crystal, space group, case, functional, remark, result
B1 Ca3 O3 Sb1 (10-12), "P6_3/mmc, No. 194", -, r²SCAN, -, specific surface energy 0.98 J/m2
Co1 Mn1 O4, "Pmc2_1, No. 26", -, r²SCAN+U+rVV10, -, exfoliation energy 22.0 meV/Å²
Ag7 F48 Gd1 In1 Mn7, "P1, No. 1", -, r²SCAN+U, -, bulk modulus K 29 GPa
B5 C1 N4, "Pmma, No. 51", -, r²SCAN, -, shear modulus μ 375 GPa; Young's modulus E 841 GPa
S7 Sc37 Si30, "C2/m, No. 12", -, r²SCAN, the magnetic order is undecided, maximum local magnetic moment 0.36 Bohr magnetons; magnetic polarization J 0.00 T; absolute DOS spin polarization at EF 0.00 %; energy gain of the FM state over the most stable alternative spin configuration -3 meV per magnetic atom
TiWN3, Cmcm, (011) surface, r²SCAN, -, specific surface energy 1.16 J/m2
In2 O6 W1, "P2_12_12_1, No. 19", -, r²SCAN, -, net spin moment 0.00 μB per atom
Rb2Zn3S4, Ibam, P on S's site, "the study of a defect (r²SCAN+rVV10, against HSE06's band edges)", -, mid-gap defect formation energy in the most favourable chemical-potential limit 0.83 eV
Ga2 Li2 Mg1 N8 Sr4 Zn3 (101), "P1, No. 1", slab: large, the study of adsorption in HSE06 (starting from r²SCAN's structures), on one of two sides that nearly tie; at this coverage, hydrogen adsorption energy calculated with the HSE06 hybrid functional -0.72 eV
Al1 N4 Na1 Si2, "Pc, No. 7", -, r²SCAN, -, net spin moment 0.00 μB per atom
Ba1 Cd1 Te4 Th1, "Ama2, No. 40", -, HSE, -, theoretical bandgap energy 2.16 eV
La1 O8 Ru1 Sr3 Zn1, "Amm2, No. 38", -, "a search for hops corrected in HSE06 (with a learned potential, which alone relaxed some or all structures)", here with no correction for the supercell's size, O vacancy migration barrier along the lowest-energy path (HSE06) 0.54 eV
As25 Ba1 S10 Sc35, "Pmm2, No. 25", -, r²SCAN, -, formation energy from the elements -1.73 eV atom⁻¹
K1 Pt3, "Pm-3m, No. 221", -, r²SCAN, -, net spin moment 0.00 μB per atom
Hf3Pb2C2, P-3m1, -, r²SCAN, -, theoretical bandgap energy 0.00 eV
Gd1 O5 Rh1 Ti1, "Pbam, No. 55", -, r²SCAN+U, -, shear modulus μ 69 GPa; Young's modulus E 182 GPa
Ga2 O7 Sc2 Zn1 (11-20), "P6_3mc, No. 186", -, r²SCAN, -, specific surface energy 1.33 J/m2
In3 Ni1 (105), "I4/mmm, No. 139", non-spin-polarized, RPBE, -, specific surface energy 0.49 J/m2
Ga5 K1 Rh4, "P4/nmm, No. 129", -, r²SCAN+rVV10, -, cell volume per atom 19.2 A^3/atom
SnIr2Te2S, Pc, -, HSE, -, theoretical Eg^dir 1.36 eV
Hg1 Ta2 Ti1 W5, "P4/nmm, No. 129", -, r²SCAN, -, net spin moment 0.00 μB per atom
CaZnWO5, C2/m, -, r²SCANh, -, theoretical Eg^dir 4.34 eV; theoretical Eg^SOC 4.32 eV; density 4.55 g/cm3; energy above the convex hull of competing phases 149 meV per atom
Ca3 Ge1 S4, "Fmm2, No. 42", -, r²SCAN, -, cell volume per atom 22.9 A^3/atom
O24 Pt1 Ti11, "Cm, No. 8", -, r²SCAN, -, net spin moment 0.00 μB per atom